First-principles data

- a-InGaZnO (In:Ga:Zn = 2:1:2), Zn atom (bonded to 4 O; 3.79 Å from the defect) at an O vacancy holding two H (charge +2; as one H on metal and a hydroxyl; the missing O was bonded to 3 In and 1 Ga; nearest metals Ga at 1.8 Å, In at 2.3 Å, In at 2.5 Å, In at 2.5 Å and Ga at 3.6 Å): LAK on r²SCAN geometries (remark: such values missed their lab check; a learned potential made the glass) ⁶⁷Zn quadrupole coupling C_Q (eQV_zz/h) 9.0 MHz
- amorphous ternary oxide containing gallium and zinc in a mole ratio of 1 to 2, Zn atom (bonded to 4 O; 3.53 Å from the defect) at an O vacancy holding one H (charge +1; as H on metal; the missing O was bonded to 4 Zn; nearest metals Zn at 1.8 Å, Zn at 2.0 Å, Zn at 2.5 Å, Zn at 3.0 Å and Ga at 3.0 Å): HSE06 on r²SCAN geometries (remark: such values missed their lab check; a learned potential made the glass) ⁶⁷Zn quadrupole coupling C_Q (eQV_zz/h) 14.1 MHz
- amorphous ternary oxide containing indium and zinc in a mole ratio of 1 to 3, Zn atom (neighbours O at 1.92, 1.94 and 1.94 Å; H at 1.64 Å; nearest metal Zn at 2.68 Å; 1.64 Å from the defect) at an O vacancy holding one H (charge -1; as H on metal; the missing O was bonded to 1 In and 3 Zn; nearest metals Zn at 1.5 Å, Zn at 1.8 Å, In at 2.0 Å, Zn at 2.5 Å and Zn at 3.1 Å): r2SCAN (remark: such values missed their lab check; a learned potential made the glass; it may ionize in a larger cell; metals trap two of the electrons, and in HSE06 such forms are almost never as stable as charge +1; the sign means little, as η is near 1) ⁶⁷Zn quadrupole coupling C_Q (eQV_zz/h) -14.2 MHz, EFG asymmetry parameter η 0.97
- non-crystalline InGaZnO4, Zn atom (bonded to 4 O; 3.18 Å from the defect) at interstitial H (charge +1; as a hydroxyl; nearest metals In at 2.5 Å, Ga at 2.5 Å, Zn at 2.5 Å, In at 2.5 Å and In at 3.0 Å): LAK on r²SCAN geometries (remark: such values missed their lab check; a learned potential made the glass) ⁶⁷Zn quadrupole coupling C_Q (eQV_zz/h) 20.5 MHz
- a-InGaZnO (In:Ga:Zn = 5:1:6), Zn atom (bonded to 4 O; 3.81 Å from the defect) at an O vacancy (charge +2; the missing O was bonded to 1 In, 1 Ga and 2 Zn; nearest metals Zn at 2.0 Å, Ga at 2.1 Å, In at 2.3 Å, Zn at 2.8 Å and Zn at 3.0 Å): HSE06 on r²SCAN geometries (remark: such values missed their lab check; a learned potential made the glass; the sign means little, as η is near 1) ⁶⁷Zn quadrupole coupling C_Q (eQV_zz/h) -22.5 MHz
- amorphous ternary oxide containing gallium and zinc in a mole ratio of 1 to 5, Zn atom (bonded to 4 O at 1.88 to 2.09 Å), defect-free, quenched sample 1: r²SCAN with semicore states (remark: such values missed their lab check; a learned potential made the glass) ⁶⁷Zn quadrupole coupling C_Q (eQV_zz/h) -25.2 MHz
- amorphous ternary oxide containing gallium and zinc in a mole ratio of 1 to 1, Zn atom (bonded to 4 O; 3.10 Å from the defect) at an O vacancy holding one H (charge +1; as H on metal; the missing O was bonded to 2 Ga and 2 Zn; nearest metals Zn at 1.8 Å, Zn at 2.0 Å, Ga at 2.5 Å, Zn at 3.0 Å and Ga at 3.0 Å): HSE06 on r²SCAN geometries (remark: such values missed their lab check; a learned potential made the glass) ⁶⁷Zn quadrupole coupling C_Q (eQV_zz/h) -23.0 MHz
- amorphous ternary oxide containing indium and zinc in a mole ratio of 1 to 2, Zn atom (bonded to 4 O; 2.44 Å from the defect) at interstitial H (charge +1; as a hydroxyl; nearest metals Zn at 2.4 Å, Zn at 2.6 Å, Zn at 2.6 Å, In at 2.7 Å and In at 2.8 Å): r2SCAN (remark: such values missed their lab check; a learned potential made the glass) ⁶⁷Zn quadrupole coupling C_Q (eQV_zz/h) 34.3 MHz, EFG asymmetry parameter η 0.33
- a-InGaZnO (In:Ga:Zn = 1:1:2), Zn atom (bonded to 4 O; 2.59 Å from the defect) (the higher in coupling of 2 such) at interstitial H (charge -1; as a hydroxyl; nearest metals Zn at 2.6 Å, Zn at 2.6 Å, Ga at 2.6 Å, Ga at 2.6 Å and In at 2.9 Å): HSE06 on r²SCAN geometries (remark: such values missed their lab check; a learned potential made the glass; metals trap two of the electrons, and in HSE06 such forms are almost never as stable as charge +1; includes a lasting rearrangement of the glass) ⁶⁷Zn quadrupole coupling C_Q (eQV_zz/h) 22.2 MHz
- amorphous ternary oxide containing indium and zinc in a mole ratio of 1 to 5, Zn atom (bonded to 4 O at 1.95 to 2.05 Å), defect-free, quenched sample 2: r²SCAN with semicore states (remark: such values missed their lab check; a learned potential made the glass) ⁶⁷Zn quadrupole coupling C_Q (eQV_zz/h) 23.0 MHz
- amorphous In-Ga-Zn oxide (In:Ga:Zn = 1:1:4), Zn atom (bonded to 3 O; to 4 O without the defect; 1.77 Å from the defect) at an O vacancy (charge 0; the missing O was bonded to 1 In, 1 Ga and 1 Zn; nearest metals In at 1.1 Å, Zn at 1.8 Å, Ga at 2.9 Å, Zn at 3.1 Å and Zn at 3.3 Å): r2SCAN (remark: such values missed their lab check; a learned potential made the glass) ⁶⁷Zn quadrupole coupling C_Q (eQV_zz/h) 21.5 MHz, EFG asymmetry parameter η 0.51
- a-InGaZnO (In:Ga:Zn = 2:3:1), Zn atom (bonded to 4 O at 1.93 to 2.05 Å), defect-free, quenched sample 2: r²SCAN with semicore states (remark: such values missed their lab check; a learned potential made the glass) ⁶⁷Zn quadrupole coupling C_Q (eQV_zz/h) 23.2 MHz
- amorphous ternary oxide containing indium and zinc in a mole ratio of 1 to 1, Zn atom (bonded to 4 O at 1.92 to 2.16 Å), defect-free, quenched sample 4: r²SCAN with semicore states (remark: such values missed their lab check; a learned potential made the glass) ⁶⁷Zn quadrupole coupling C_Q (eQV_zz/h) 26.4 MHz
- amorphous In-Ga-Zn oxide (In:Ga:Zn = 1:3:6), Zn atom (bonded to 4 O; 3.48 Å from the defect) at an O vacancy holding one H (charge -1; as H on metal; the missing O was bonded to 1 In and 2 Zn; nearest metals Zn at 1.8 Å, In at 2.1 Å, Zn at 2.8 Å, Zn at 2.8 Å and Zn at 3.0 Å): HSE06 on r²SCAN geometries (remark: such values missed their lab check; a learned potential made the glass; it may ionize in a larger cell; metals trap two of the electrons, and in HSE06 such forms are almost never as stable as charge +1) ⁶⁷Zn quadrupole coupling C_Q (eQV_zz/h) 25.1 MHz
- amorphous In-Ga-Zn oxide (In:Ga:Zn = 2:1:1), Zn atom (bonded to 4 O; 3.08 Å from the defect) at an O vacancy holding one H (charge +1; as H on metal; the missing O was bonded to 1 In and 2 Ga; nearest metals In at 1.9 Å, Ga at 2.4 Å, Ga at 2.7 Å, Zn at 3.2 Å and Zn at 3.3 Å): LAK on r²SCAN geometries (remark: such values missed their lab check; a learned potential made the glass) ⁶⁷Zn quadrupole coupling C_Q (eQV_zz/h) 34.6 MHz
- a-InGaZnO (In:Ga:Zn = 1:3:2), Zn atom (with a share of the trapped electrons; neighbours O at 1.99, 2.08 and 2.16 Å; nearest metal Ga at 2.52 Å; 1.64 Å from the defect) at an O vacancy (charge 0; the missing O was bonded to 1 In, 1 Ga and 1 Zn; nearest metals Ga at 1.4 Å, Zn at 1.6 Å, In at 2.4 Å, Ga at 3.1 Å and In at 3.4 Å): r2SCAN (remark: such values missed their lab check; a learned potential made the glass) ⁶⁷Zn quadrupole coupling C_Q (eQV_zz/h) -19.7 MHz, EFG asymmetry parameter η 0.56
- amorphous In-Ga-Zn oxide (In:Ga:Zn = 5:1:3), Zn atom (bonded to 4 O; 3.02 Å from the defect) at interstitial H (charge -1; as H on metal; nearest metals In at 1.9 Å, In at 2.1 Å, Ga at 2.2 Å, Zn at 3.0 Å and Zn at 3.1 Å): LAK on r²SCAN geometries (remark: such values missed their lab check; a learned potential made the glass; usually not the lowest form at this charge) ⁶⁷Zn quadrupole coupling C_Q (eQV_zz/h) -22.3 MHz
- a-InGaZnO (In:Ga:Zn = 1:4:1), Zn atom (bonded to 4 O at 1.97 to 2.02 Å), defect-free, quenched sample 2: LAK on r²SCAN geometries (remark: such values missed their lab check; a learned potential made the glass) ⁶⁷Zn quadrupole coupling C_Q (eQV_zz/h) 19.1 MHz
- a-InGaZnO (In:Ga:Zn = 1:2:1), Zn atom (bonded to 5 O; 3.62 Å from the defect) at an O vacancy holding one H (charge +1; as H on metal; the missing O was bonded to 2 In and 1 Ga; nearest metals In at 2.0 Å, In at 2.1 Å, Ga at 3.0 Å, In at 3.3 Å and Zn at 3.3 Å): LAK on r²SCAN geometries (remark: such values missed their lab check; a learned potential made the glass) ⁶⁷Zn quadrupole coupling C_Q (eQV_zz/h) -26.6 MHz
- a-InGaZnO (In:Ga:Zn = 10:1:1), Zn atom (bonded to 4 O; 3.39 Å from the defect) at an O vacancy (charge 0; the missing O was bonded to 4 In; nearest metals In at 2.0 Å, In at 2.0 Å, In at 2.5 Å, In at 3.0 Å and Zn at 3.4 Å): r2SCAN (remark: such values missed their lab check; a learned potential made the glass; it may ionize in a larger cell; the sign means little, as η is near 1) ⁶⁷Zn quadrupole coupling C_Q (eQV_zz/h) 14.2 MHz, EFG asymmetry parameter η 0.96
- amorphous ternary oxide containing gallium and zinc in a mole ratio of 2 to 1, Zn atom (bonded to 4 O; to 5 O without the defect; 2.43 Å from the defect) at interstitial H (charge +1; as a hydroxyl; nearest metals Zn at 2.2 Å, Zn at 2.4 Å, Zn at 2.5 Å, Ga at 2.7 Å and Zn at 2.9 Å): HSE06 on r²SCAN geometries (remark: such values missed their lab check; a learned potential made the glass) ⁶⁷Zn quadrupole coupling C_Q (eQV_zz/h) -22.3 MHz
- a-InGaZnO (In:Ga:Zn = 3:1:2), Zn atom (bonded to 4 O; to 5 O without the defect; 3.85 Å from the defect) at an O vacancy holding two H (charge 0; as two H on metals; the missing O was bonded to 2 In, 1 Ga and 1 Zn; nearest metals In at 2.1 Å, In at 2.1 Å, Ga at 2.3 Å, Zn at 2.8 Å and Ga at 3.3 Å): r2SCAN (remark: such values missed their lab check; a learned potential made the glass; includes a lasting rearrangement of the glass) ⁶⁷Zn quadrupole coupling C_Q (eQV_zz/h) -22.7 MHz, EFG asymmetry parameter η 0.43
- amorphous In-Ga-Zn oxide (In:Ga:Zn = 3:1:1), Zn atom (bonded to 5 O; to 4 O without the defect; 3.97 Å from the defect) at an O vacancy holding two H (charge +2; as one H on metal and a hydroxyl; the missing O was bonded to 3 In and 1 Ga; nearest metals Ga at 1.7 Å, In at 2.3 Å, In at 2.6 Å, In at 2.9 Å and In at 3.3 Å): r2SCAN (remark: such values missed their lab check; a learned potential made the glass) ⁶⁷Zn quadrupole coupling C_Q (eQV_zz/h) -11.6 MHz, EFG asymmetry parameter η 0.86
- amorphous ternary oxide containing indium and zinc in a mole ratio of 5 to 1, Zn atom (bonded to 5 O; 3.44 Å from the defect) at interstitial H (charge -1; as a hydroxyl; nearest metals Zn at 2.1 Å, In at 2.5 Å, In at 2.5 Å, In at 2.6 Å and In at 3.2 Å): HSE06 on r²SCAN geometries (remark: such values missed their lab check; a learned potential made the glass; it may ionize in a larger cell; metals trap two of the electrons, and in HSE06 such forms are almost never as stable as charge +1) ⁶⁷Zn quadrupole coupling C_Q (eQV_zz/h) -19.9 MHz